matlockite-type EuOCl; r2SCAN; Eu–O nearest-neighbor distance 2.30 Å; Eu–Cl nearest-neighbor distance 3.08 Å
Pd4Pt5Cu (P4/mmm, no. 123); r2SCAN; Pt–Cu nearest-neighbor distance 2.64 Å; Pd–Pd nearest-neighbor distance 2.76 Å; Pt–Pt nearest-neighbor distance 2.76 Å
LaMg9Rh2 (I41/amd, no. 141); r2SCAN; Mg–Rh nearest-neighbor distance 2.75 Å; Mg–Mg nearest-neighbor distance 2.83 Å; La–Mg nearest-neighbor distance 3.63 Å
C12H24Br2N6S3Zn (R3, no. 146); r2SCAN+rVV10; N–H nearest-neighbor distance 1.01 Å; H–C nearest-neighbor distance 1.08 Å; N–C nearest-neighbor distance 1.33 Å; C–S nearest-neighbor distance 1.73 Å; Zn–S nearest-neighbor distance 2.32 Å; H–Br nearest-neighbor distance 2.36 Å
CaPtF6 (C2/m, no. 12); r2SCAN; Pt–F nearest-neighbor distance 1.94 Å; Ca–F nearest-neighbor distance 2.24 Å
ScNiPt2 (P4/mmm, no. 123); r2SCAN; Ni–Pt nearest-neighbor distance 2.74 Å; Sc–Pt nearest-neighbor distance 2.74 Å
TlPbUBr6 (P-31c, no. 163); r2SCAN+U; U–Br nearest-neighbor distance 2.93 Å; Pb–Br nearest-neighbor distance 3.04 Å; Tl–Br nearest-neighbor distance 3.34 Å
Li4Tb3ErS8 (R-3m); r2SCAN; Er–S nearest-neighbor distance 2.71 Å; Li–S nearest-neighbor distance 2.73 Å; Tb–S nearest-neighbor distance 2.74 Å
Sr2PN3 (Cmcm, no. 63); r2SCAN; P–N nearest-neighbor distance 1.63 Å; Sr–N nearest-neighbor distance 2.57 Å
Ag3In4 (P-3); r2SCAN; Ag–Ag nearest-neighbor distance 2.78 Å; Ag–In nearest-neighbor distance 2.86 Å
LiNdGe (P-62m); r2SCAN; Li–Ge nearest-neighbor distance 2.76 Å; Nd–Ge nearest-neighbor distance 3.06 Å
Sr3In2Ga9 (Immm, no. 71); r2SCAN; Ga–Ga nearest-neighbor distance 2.59 Å; In–Ga nearest-neighbor distance 2.83 Å; Sr–Ga nearest-neighbor distance 3.29 Å
Cu2CrTe4 (P-42m, no. 111); r2SCAN+rVV10; Cr–Te nearest-neighbor distance 2.52 Å; Cu–Te nearest-neighbor distance 2.55 Å
LaAu9Sn2 (R-3m, no. 166); r2SCAN; Au–Au nearest-neighbor distance 2.79 Å; Au–Sn nearest-neighbor distance 3.18 Å; La–Au nearest-neighbor distance 3.25 Å
K3Pu2ZrS6 (C2/m, no. 12); r2SCAN+rVV10; Zr–S nearest-neighbor distance 2.63 Å; Pu–S nearest-neighbor distance 2.80 Å; K–S nearest-neighbor distance 3.11 Å
SrCaAsI (R3m); r2SCAN+rVV10; Ca–As nearest-neighbor distance 2.93 Å; Sr–As nearest-neighbor distance 3.05 Å; Ca–I nearest-neighbor distance 3.42 Å
Cs2ThPu3O12 (C2/m, no. 12); r2SCAN; Pu–O nearest-neighbor distance 1.84 Å; Th–O nearest-neighbor distance 2.17 Å; Cs–O nearest-neighbor distance 3.06 Å
Ho2SiAt2 (R-3m, no. 166); r2SCAN+rVV10; Ho–Si nearest-neighbor distance 2.87 Å; Ho–At nearest-neighbor distance 3.21 Å
hydromagnesite (Mg5(CO3)4(OH)2·4H2O); r2SCAN+rVV10; H–O nearest-neighbor distance 0.96 Å; C–O nearest-neighbor distance 1.27 Å; Mg–O nearest-neighbor distance 2.02 Å
ScB2C (Pbam, no. 55); r2SCAN; B–C nearest-neighbor distance 1.57 Å; Sc–C nearest-neighbor distance 2.43 Å
Pt5Zn4Ga (P4/mmm, no. 123); r2SCAN; Pt–Zn nearest-neighbor distance 2.65 Å; Pt–Ga nearest-neighbor distance 2.66 Å
HfNbPd (P4/nmm); r2SCAN; Hf–Pd nearest-neighbor distance 2.75 Å; Nb–Nb nearest-neighbor distance 2.76 Å
Y8Ge3BiTe4 (R-3m); r2SCAN+rVV10; Y–Ge nearest-neighbor distance 2.90 Å; Y–Bi nearest-neighbor distance 3.03 Å; Y–Te nearest-neighbor distance 3.07 Å
Ni5V(PO4)6 (R3, no. 146); r2SCAN+U; P–O nearest-neighbor distance 1.50 Å; V–O nearest-neighbor distance 1.78 Å; Ni–O nearest-neighbor distance 1.95 Å